Calculated properties

DFT-PBEsol predicts that In2B2N2AsP (Pm, no. 6) has a ρ_calc of 5.615 g cm⁻³, a ⟨dNN⟩ of 1.822 angstrom, a mean separation ⟨d⟩ between phosphorus and its 3 closest neighbors of 2.047 angstrom and a mean separation ⟨d⟩ between arsenic and its 3 closest neighbors of 2.143 angstrom.
DFT-PBEsol gives K4IBr2Cl (I4/mmm, no. 139) a ρ_calc of 3.149 g cm⁻³, a ⟨dNN⟩ of 3.447 angstrom, a length of lattice vector a of 7.969 angstrom, a cell parameter along the c axis of 7.947 angstrom, a mean separation ⟨d⟩ between bromine and its 8 closest neighbors of 3.447 angstrom and a mean separation ⟨d⟩ between iodine and its 8 closest neighbors of 3.447 angstrom.